Simulation summary

Q: What does r2SCAN+rVV10 give for rhombohedral K₄Pa₃ZrTe₈ (R3̄m, #166)?
A: The Pa 6d contribution to N(EF) in states per eV per Pa atom is 0.52, the Pa 5f contribution to N(EF) in states per eV per Pa atom is 1.31, the Zr 4d contribution to N(EF) in states per eV per Zr atom is 1.64, the Te 5s contribution to N(EF) in states per eV per Te atom is 0.003 and the Te 5p contribution to N(EF) in states per eV per Te atom is 0.047.

Q: What does r2SCAN give for orthorhombic GdYB₈ (Cmmm, #65)?
A: The Gd 5d contribution to N(EF) in states per eV per Gd atom is 0.21, the Gd 4f contribution to N(EF) in states per eV per Gd atom is 0.035, the Y 4d contribution to N(EF) in states per eV per Y atom is 0.24 and the B 2p contribution to N(EF) in states per eV per B atom is 0.057.

Q: What does r2SCAN give for monoclinic CaSc₅S₆ (C2/m, #12)?
A: The Ca 3d contribution to N(EF) in states per eV per Ca atom is 0.23, the Sc 3d contribution to N(EF) in states per eV per Sc atom is 0.88 and the S 3p contribution to N(EF) in states per eV per S atom is 0.058.

Task: estimate the r2SCAN result for TiMnC (P-62m).
Answer: Ti 3d contribution to N(EF) in states per eV per Ti atom 0.16, Mn 3d contribution to N(EF) in states per eV per Mn atom 0.52 and C 2p contribution to N(EF) in states per eV per C atom 0.096